Within DD-PBE0 on HSE06 geometries, rhodium at an interstitial site (Rh<sub>i</sub>) in monoclinic hafnium oxide (P2<sub>1</sub>/c, no. 14) (charge +2, spin 1/2, about Ci symmetry, nucleus: Hf with 7 O at 2.02 to 2.29 Å, 4.72 Å from the atom with the most spin, mean of 2 alike) is found to have a net spin on the atom (in its Voronoi cell) of 0.005 electrons.
perovskite-phase BaZrO<sub>3</sub> with 1 magnesium and 2 niobium co-substituted for zirconium in every 8 formula units (most favorable arrangement found, cell and ions relaxed, space group P4/m, referred to pseudo-cubic axes a ≤ b ≤ c) was studied in PBEsol on r2SCAN+rVV10 geometries (remark: not checked against measurements; its symmetry isn't settled), where its mean Born effective charge of Nb along a equals 7.33 e, its mean Born effective charge of Nb along b equals 6.68 e, its mean Born effective charge of Nb along c equals 6.68 e, its mean Born effective charge of Zr along a equals 6.15 e, its mean Born effective charge of Zr along b equals 6.26 e and its mean Born effective charge of Zr along c equals 6.26 e.